{"formula": "C7Si6Sn", "sg": "R3m, rhombohedral", "case": "+3% biaxial strain in the (0001) plane", "xc": "PBEsol", "effective mass of electrons [m₀]": 0.39}
{"formula": "Ga5AlP4As2", "sg": "Cm", "xc": "PBEsol", "B_0 [GPa]": 80}
{"formula": "C4GeSi3", "sg": "R3m, rhombohedral", "xc": "optB88-vdW", "remark": "doubtful: it relaxed to a cell whose proportions differ from the given one's by over 8%", "ΔH_f [eV atom⁻¹]": 0.59}
{"formula": "barium lead titanium oxide (BaPbTi2O6)", "sg": "Pmm2, orthorhombic", "xc": "PBE", "computed VBM–CBM gap [eV]": 2.12}
{"formula": "tetragonal BiBrO", "xc": "GW (G₀W₀@PBE)", "computed minimum vertical band gap [eV]": 3.531, "experiment": "smallest direct gap = 3.0 eV (293 K, optical absorption)"}
{"formula": "As3B2In", "sg": "P-3m1, trigonal", "case": "at 4.5 GPa", "xc": "PBEsol+SOC", "average DOS within approximately ±0.4 eV of the Fermi level [states/eV per atom]": 0.353}
{"formula": "CsGaS2-mC16", "sg": "C2/c", "xc": "PBE", "smallest first-neighbour distance of sulfur [Å]": 2.325, "maximum distance from S to its first-shell neighbors [Å]": 2.326}
{"formula": "intermetallic NiCu3Al4", "sg": "P4/mmm, tetragonal", "case": "+1.5% biaxial strain in the (110) plane", "xc": "PBEsol", "mean atomic volume [Å³ per atom]": 12.8}
{"formula": "NbSSe3Sn", "case": "atomically thin sheet", "xc": "PBE", "remark": "doubtful", "workfunction [eV]": 5.30}
{"formula": "Pb2ZrSnO6", "sg": "P4/mmm", "xc": "LDA", "remark": "doubtful", "harmonic mean of the directional hole effective masses [m₀]": 0.469}
{"formula": "BaSrHf2O6", "sg": "P4/mmm", "case": "P4/mmm order with 67% unlike pairs", "xc": "HSE06@PBE", "computed VBM–CBM gap [eV]": 5.45}
{"formula": "Ge5Si4Sn", "sg": "I-4m2, tetragonal", "xc": "GFN1-xTB (tight binding)", "lowest zone-centre optic mode frequency (negative when imaginary) [1/cm]": 39.31}
{"formula": "Ga4TeSeS2", "sg": "P3m1", "xc": "PBE+D3(BJ)", "remark": "doubtful", "crystal density [g/cm³]": 4.696}
{"formula": "cesium lithium zinc fluoride (CsLiZnF4)", "sg": "P4/mmm, tetragonal", "case": "at 2 GPa", "xc": "PBE+D3", "mean atomic volume [Å³ per atom]": 15.7}
{"formula": "CCrNV", "sg": "R3m, rhombohedral", "case": "at 5 GPa", "xc": "PBE", "magnetic moment per atom [Bohr magnetons per atom]": 0.41}
{"formula": "CdSSeZn", "sg": "Cm, monoclinic", "xc": "PBE", "unit-cell parameter a [Å]": 15.27, "lattice constant b [Å]": 4.102, "lattice parameter c [Å]": 9.845, "crystal density [g/cm³]": 4.839, "average nearest-neighbor distance ⟨d_NN⟩ [Å]": 2.446, "cell angle beta (conventional cell) [degrees]": 105.4}
{"formula": "lithium lanthanum antimonide (LiLaSb2)", "sg": "P4/nmm, tetragonal", "case": "-1.5% biaxial strain in the (001) plane", "xc": "PBEsol", "out-of-plane strain normal to (001) [%]": 2.130}
{"formula": "rutile VO2", "sg": "P42/mnm", "case": "-2.4% biaxial strain in the (001) plane", "xc": "rev-vdW-DF2", "average DOS within approximately ±0.2 eV of the Fermi level [states/eV per atom]": 0.557, "spin polarization ratio near the Fermi energy [%]": 96.65, "maximum spin magnetic moment on a single atom [μB]": 1.025}
{"formula": "AsNbSbTa", "sg": "Imm2, orthorhombic", "xc": "PET-OMAD-S (machine-learned potential)", "polycrystalline shear modulus in the Voigt-Reuss-Hill approximation [GPa]": 73.15, "E_Hill [GPa]": 189.7, "Hill-averaged Poisson ratio": 0.296, "polycrystalline P-wave velocity [km/s]": 4.948, "v_t (polycrystal) [km/s]": 2.662, "Debye characteristic temperature from elastic data [K]": 332.0}
{"formula": "GaGeSbSe4", "sg": "I-4m2, tetragonal", "xc": "rev-vdW-DF2", "ΔH_f [eV atom⁻¹]": -0.18}
{"formula": "Cd3Mg3S4Se2", "sg": "Cm, monoclinic", "xc": "PBE0@PBE", "computed minimum vertical band gap [eV]": 2.182}
{"formula": "S3Se7Sn5", "sg": "Cm, monoclinic", "xc": "r²SCAN+D3(BJ)", "remark": "doubtful", "harmonic mean of the directional hole effective masses [m₀]": 0.783}
{"formula": "L10 CuNi", "sg": "P4/mmm, tetragonal", "case": "-0.5% uniaxial strain along [110]", "xc": "optB88-vdW", "remark": "doubtful", "average DOS within approximately ±0.2 eV of the Fermi level [states/eV per atom]": 1.176}
{"formula": "iron cobalt platinum boride (Fe2CoPtB2)", "sg": "Cm, monoclinic", "xc": "SevenNet-0 (machine-learned potential)", "remark": "without LO-TO splitting", "top zone-centre optical mode [1/cm]": 615}